Calculated properties

Ge on S's site in zinc-blende ZnS (F-43m) was studied in r²SCAN (remark: the spin is unsure; this charge state isn't settled), where its Ge site-projected magnetic moment inside the PAW augmentation sphere, defect charge 0 equals 0.53 Bohr magnetons.